DFT results

weberite Na2NiFeF7 by PBEsol+DMFT (remark: not the ground state) → max. long-lived d moment (PM state) 4.829 μB, instantaneous d-shell moment (maximum over sites) 4.845 μB
Heusler Rh2CuSn [Fm-3m], (110) surface, 8.7 Å film by r²SCAN+SOC → vacuum work function 4.7 eV
monoclinic InAl2NAs2(010) surface [#8], d_slab = 5.6 Å by GGA-PBEsol → surface energy 0.7 J m⁻²
orthorhombic MgSn2O3 [#25], two-dimensional (2D) nanosheet, 1 layer thick by HSE06+D3 → theoretical electronic band gap 3.4 eV
monoclinic As3PSe6 [#8] by PET-OMat-S+D3(BJ) (machine-learned potential) → formation energy from the elements -0.1 eV/atom
orthorhombic Sr2Au(001) surface [#58], d_slab = 11.2 Å by optB88-vdW → vacuum work function 2.9 eV
tetragonal BaGaAl(100) surface [#129], d_slab = 6.7 Å by MACE-MPA-0 (machine-learned potential) → surface energy 0.5 J m⁻²
tetragonal HfZr2CrN4 [#119], neutral Hf-site vacancy, 32-atom supercell by BLYP (remark: doubtful) → cell spin magnetic moment 10.44 μB
hexagonal DyAgSn(10-10) surface [#186], d_slab = 4.1 Å by GGA-PBEsol → spin polarization near E_F -70.36 %, maximum spin magnetic moment on a single atom 4.509 μB
CaPdZn2Ge [C2] by r²SCAN → unit-cell parameter a 5.980 Å, b-axis length 10.41 Å, c-axis lattice parameter 4.195 Å
rhombohedral RbTlI2(10-10) surface [#166], d_slab = 5.8 Å by optB88-vdW (remark: doubtful: a label or description may not fit the structure that was computed) → valence band maximum below the vacuum level 5.4 eV
hexagonal IrRhZn4Si2 [#187] by GGA-PBEsol → DOS within ~0.2 eV of E_F 0.180 states/eV per atom, arithmetic mean of the Voigt and Reuss shear moduli 68.27 GPa, VRH-averaged elastic modulus E 179.4 GPa, C11 299.0 GPa, C12 178.4 GPa, C13 63.54 GPa
Y3Ir2Pd [Cmmm], neutral Pd-on-Y antisite (8-fold site), 24-atom cell by r²SCAN → mean outward relaxation of the nearest neighbours around the defect 0.181 Å, maximum atomic displacement in the host lattice 0.338 Å
tetragonal AgBiOSe [#129], neutral Se-site vacancy, relative to the pure elements, supercell of 32 atoms by r²SCAN → formation energy 1.8 eV
orthorhombic Sc6Au5Ga(010) surface [#65], d_slab = 21.4 Å by HISS (remark: doubtful: it includes the strain energy of another functional's geometry) → surface energy 1.2 J m⁻²
CaCu5-type LaNi5 by GGA-PBEsol → spin polarization near E_F -24.63 %, maximum spin magnetic moment on a single atom 0.315 μB
Nb2GaC MAX phase, C-site O, on 1 of 8 sublattice sites by TM (remark: doubtful: it includes the strain energy of another functional's geometry) → substitution energy -1.2 eV
NiSiSe, (100)-oriented film, thickness ≈ 8 Å, Te substituted for the outermost Se by optB88-vdW → EA 4.5 eV
IrCo4 [I4/mmm], (001) surface, 8.5 Å film by PBEsol+DMFT → max. long-lived d moment (PM state) 1.585 μB, instantaneous d-shell moment (maximum over sites) 1.856 μB, quasiparticle mass enhancement 5.609
triclinic Ca4GeTe3Se2 [#1] by r²SCAN (remark: doubtful) → effective mass of electrons 0.45 mₑ
trigonal HfZrSn [#157], Hf-site Nb, on 1 of 9 sublattice sites by SOGGA → DOS within ~0.4 eV of E_F 0.551 states/eV per atom
tetragonal La2CoCuC [#123], neutral antisite Co on the C sublattice, 30-atom supercell by HSE → DOS within ~0.4 eV of E_F 0.448 states/eV per atom
orthorhombic Ba2MgBi2 [#72] by GGA-PBEsol → lowest zone-center optical phonon frequency (negative if imaginary) 39.95 cm^-1
rhombohedral ordered Mg0.5Cd0.5Se0.5Te0.5(11-20) surface [#160], d_slab = 11.0 Å by HISS+SOC → EA 3.4 eV
orthorhombic Pb4CdTe2S3 [#71] by HSE → density ρ 7.463 g/cm³, average nearest-neighbor distance 2.909 Å, unit-cell parameter a 4.270 Å, b-axis length 6.274 Å, c-axis lattice parameter 21.47 Å, average nearest-neighbor distance around Te (CN = 6) 3.125 Å
MgSc4PtCu2 [R-3m] by HSE (remark: doubtful: it includes the strain energy of another functional's geometry) → formation energy from the elements -0.5 eV/atom
trigonal Ru2Co3Ni5 [#156] by GGA-PBEsol → formation energy from the elements 0.1 eV/atom
monoclinic Pb2HgSnTeSe3 [#6] by PET-MAD-S 1.6 (machine-learned potential) → largest normal-mode wavenumber at the simulation cell's Brillouin-zone center 139.0 cm^-1
cubic V2MoMn [#216] by SevenNet-0 (machine-learned potential) → atomic volume 13 Å³ per atom
monoclinic Ge9C(010) surface [#8], d_slab = 7.7 Å by HSE (remark: doubtful: it includes the strain energy of another functional's geometry) → surface energy 1.0 J m⁻²
monoclinic Hf15B3C2N10 [#8], long dopant–dopant distance by rev-vdW-DF2 → DOS within ~0.4 eV of E_F 0.225 states/eV per atom
tetragonal SrTe2(100) surface [#140], d_slab = 10.4 Å by r²SCAN+SOC → valence band maximum below the vacuum level 4.9 eV